Calculated properties

According to r2SCAN meta-GGA, silicon impurity at the CSL Σ5 (210)[001] symmetric tilt boundary in fcc iridium (replacing Ir at the most compressed boundary site, coverage of one solute atom per 0.83 nm²) (remark: this method missed its lab check) has a solute segregation energy, referenced to a substitutional site in bulk Ir (negative values favour segregation) of -0.07 eV.